With HSE06-D3(BJ)//r²SCAN+rVV10, we obtain for the reaction O-[C4H12NSi]* + Hf(OtBu)4 → O-Hf(OtBu)3* + [C4H12NSi]OtBu (Hf(OtBu)4 = tetrakis(tert-butoxo)hafnium) at a full inhibitor layer of bis(dimethylamino)dimethylsilane (bound by SiMe2(NMe2)2 + H* → SiC4H12N* + C2H7N; 2.1 per nm²) on amorphous SiO2 with 4.1 OH per nm² (1.45 nm² cell) (remark: not checked against measurements; crowded by its periodic images; one patch of a glass that a learned potential made; the slab has a lower form) an activation barrier (from the adsorbed state) of 3.20 eV. With HSE06-D3(BJ)//r²SCAN+rVV10, we obtain for the reaction Si2H6(g) + H* → Si2H5* + H2(g) (exchange with a surface group; the molecule's Si atom gives one of its own H atoms to the leaving group, and takes the surface's) at a surface Si atom on Si(110)-H surface (cell cross-section 1.25 nm² parallel to the surface) (remark: not checked against measurements) an activation barrier (from the adsorbed state) of 2.13 eV, a transition-state energy (relative to the separated reactants) of 1.80 eV, a reverse barrier (from the adsorbed products) of 2.26 eV and an overall barrier (largest rise from any state to a later one, desorption included) of 2.13 eV.